Calculated properties

Task: estimate the DFT (r2SCAN) result for an SnS-type monolayer of SnSiSSe (Si and Se above, Sn and S below) (in a form with no polar shift, on its own relaxed lattice) (remark: not checked against measurements; the gap closes away from the polar form, so it's sensitive to the k-mesh).
Answer: energy relative to the polar form 216.92 meV per 4-atom cell

Q: What does DFT (r2SCAN) give for a two-dimensional SnTe monolayer with the SnS-type lattice (at +4% biaxial strain, in a form that is relaxed from a start with the two planes slid opposite ways, and the metals close together between the chalcogens, on the polar form's lattice) (remark: not checked against measurements)?
A: The energy relative to the polar form is 132.44 meV per 4-atom cell.

Q: What does HSE06 on r2SCAN+rVV10 geometries give for single layer Ge$_2$SSe of SnS type (upper: Ge and S, lower: Ge and Se) (zero polar displacement, clamped to the polar-phase cell) (remark: not checked against measurements)?
A: The energy relative to the polar form is 717.10 meV per 4-atom cell.

Q: What does DFT (r2SCAN) give for PbGeSSe in SnS-type monolayer form, Ge and S up, Pb and Se down (zero polar displacement, clamped to the polar-phase cell) (remark: not checked against measurements)?
A: The energy relative to the polar form is 534.85 meV per 4-atom cell.

Task: estimate the DFT (LDA) result for a two-dimensional PbTe monolayer with the SnS-type lattice (zero polar displacement, clamped to the polar-phase cell) (remark: not checked against measurements; it has no polar well).
Answer: energy relative to the polar form 0.00 meV per 4-atom cell

Task: estimate the DFT (r2SCAN) result for PbSnSeTe in SnS-type monolayer form, Sn and Se up, Pb and Te down (off-centring reoriented along the zigzag axis, fixed polar-form cell) (remark: not checked against measurements).
Answer: energy relative to the polar form 93.92 meV per 4-atom cell

Task: estimate the DFT (r2SCAN) result for a two-dimensional GeSe monolayer with the SnS-type lattice (at +4% strain along the zigzag axis with the other axis held, in a form that is relaxed from a start with the two planes slid opposite ways, and the metals close together between the chalcogens, on the polar form's lattice) (remark: not checked against measurements).
Answer: energy relative to the polar form -40.54 meV per 4-atom cell